Computed values

| Formula | Space group | Case | Theory | Remark | Result |
|---|---|---|---|---|---|
| ordered AgTe$_{0.5}$S$_{0.5}$(110) surface | Cmc2$_1$, #36 | 12.2 Å thick film | PBEsol | - | density of states within about 0.2 eV of the Fermi level 0.156 states/eV per atom |
| HgGeSb2 | I-42d | (110) surface, 9.0 Å film | LDA | - | density of states within about 0.2 eV of the Fermi level 0.089 states/eV per atom |
| As$_2$Co$_2$Ni$_3$ | - | (010)-oriented film, ≈11-Å-thick layer with the outermost Co substituted by Ru, indices in the ordered crystal's lattice basis | LDA | - | density of states within about 0.2 eV of the Fermi level 1.043 states/eV per atom |
| Al$_3$AuSi$_2$Y$_3$ | P$\bar{6}$2m, #189 | - | HSE06 | - | density of states within about 0.2 eV of the Fermi level 0.420 states/eV per atom |
| ZrAuCu | I4mm | (100) surface, 8.5 Å film | mBEEF | - | density of states within about 0.2 eV of the Fermi level 0.611 states/eV per atom |
| Al$_3$Cu$_3$Ir$_2$(11$\bar{2}$0) surface | P3m1, #156 | 6.2 Å thick film | PBEsol | - | density of states within about 0.2 eV of the Fermi level 0.423 states/eV per atom |
| AgMgSc$_4$Zn$_2$(11$\bar{2}$0) surface | R$\bar{3}$m, #166 | 7.2 Å thick film | HSEsol | - | density of states within about 0.2 eV of the Fermi level 0.809 states/eV per atom |
| InIr$_2$Mg(110) surface | Fm$\bar{3}$m, #225 | 4.5 Å thick film | r²SCAN | doubtful | density of states within about 0.2 eV of the Fermi level 0.892 states/eV per atom |
| Cs2TlMnCl6 | - | (110) film, about 8 Å thick (on the ordered crystal's own axes) | LDA | - | density of states within about 0.2 eV of the Fermi level 0.396 states/eV per atom; spin polarisation near the Fermi level 100 %; largest spin moment on one atom 3.643 μB |
| Ir2AuSi2 | I4/mmm | (101) surface, 10.4 Å film | HISS+SOC | - | density of states within about 0.2 eV of the Fermi level 0.205 states/eV per atom |
| Ba$_2$Mg$_6$Sn$_3$(10$\bar{1}$0) surface | P$\bar{6}$2m, #189 | 15.1 Å thick film | HSE06 | - | density of states within about 0.2 eV of the Fermi level 0.286 states/eV per atom |
| CrMnSiV | F$\bar{4}$3m, #216 | - | PBEsol | - | density of states within about 0.2 eV of the Fermi level 0.884 states/eV per atom; mean Fermi velocity 2.174 10⁵ m/s; spin polarisation near the Fermi level -47.46 %; shear modulus (Hill average) 114.0 GPa; Young's modulus (Hill average) 291.9 GPa; elastic constant C11 331.1 GPa |
| Ba3Pd3Cu | - | (001) film, about 15 Å thick (on the ordered crystal's own axes), with Zn for the outermost Pd | HSEsol+SOC | - | density of states within about 0.2 eV of the Fermi level 0.450 states/eV per atom |
| AsBaGe(11$\bar{2}$0) surface | P$\bar{6}$m2, #187 | 18.3 Å thick film | LDA | - | density of states within about 0.2 eV of the Fermi level 0.306 states/eV per atom |
| Mo$_3$Nb$_2$Si$_{10}$(010) surface | Fmmm, #69 | 8.0 Å thick film | optB88-vdW | - | density of states within about 0.2 eV of the Fermi level 0.471 states/eV per atom |
| Mo$_2$NbW | Immm, #71 | - | HISS | - | density of states within about 0.2 eV of the Fermi level 0.320 states/eV per atom; mean Fermi velocity 8.964 10⁵ m/s |